formula & space group & system & functional & remark & E$_f$ [eV] \\
\hline
Lu$_5$Ge$_3$O & P6$_3$/mcm & neutral vacant Ge site (VGe), 36-atom host supercell, chemical potentials taken from the elemental phases & MACE-MPA-0 (machine-learned potential) & - & 3.03 \\
MoO3 & P1 & neutral O vacancy (site 3 of 12), 32-atom cell, Mo-rich & DFT (r2SCAN) & - & 1.03 \\
In$_6$AlSb$_7$ & Imm2 & neutral vacant In site (VIn) (site 3 of 3), 28-atom host supercell, chemical potentials taken from the elemental phases & hybrid DFT (HSE06) & doubtful: it includes the strain energy of another functional's geometry & 3.22 \\
In$_2$Al$_5$P$_4$As$_3$ & R3m & neutral vacant As site (VAs) (site 3 of 3), 42-atom host supercell, chemical potentials taken from the elemental phases & r2SCAN+rVV10 & doubtful: it includes the strain energy of another functional's geometry & 2.40 \\
BaSrMg4 & F-43m & neutral Ba interstitial, 24-atom cell, from the pure elements & PET-MAD-S 1.6 (machine-learned potential) & - & 2.49 \\
BaGaSnSb3 & P21/m & neutral Sb vacancy (next to 3 Sn), 24-atom cell, from the pure elements & DFT (PBEsol) & - & 0.99 \\
Mg$_9$In$_2$Sn & P4/mmm & neutral vacant Mg site (VMg) (site 4 of 4), 24-atom host supercell, chemical potentials taken from the elemental phases & DFT (r2SCAN) & - & 0.75 \\
Pb$_7$S$_3$SeTe$_3$ & Cm & neutral vacant Pb site (VPb) (site 6 of 7), 42-atom host supercell, chemical potentials taken from the elemental phases & r2SCAN+rVV10 & doubtful: it includes the strain energy of another functional's geometry & 2.58 \\
Ga$_8$P$_5$As$_3$ & P1 & neutral vacant Ga site (VGa) (site 1 of 8), 32-atom host supercell, chemical potentials taken from the elemental phases & DFT-LDA & doubtful: it includes the strain energy of another functional's geometry & 4.27 \\
Pd$_2$SnSe$_3$ & P$\bar{3}$ & neutral interstitial Ne (Ne$_{\mathrm{i}}$), 36-atom host supercell, chemical potentials taken from the elemental phases & DFT (r2SCAN) & - & 1.60 \\
CaMg8Rh4 & C2/m & neutral B interstitial, 26-atom cell, from the pure elements & hybrid DFT (HSE06) & doubtful: it includes the strain energy of another functional's geometry & 0.71 \\
InAl7As7Sb & Cm & neutral As vacancy (site 3 of 7), 48-atom cell, from the pure elements & PET-OMat-S (machine-learned potential) & - & 3.77 \\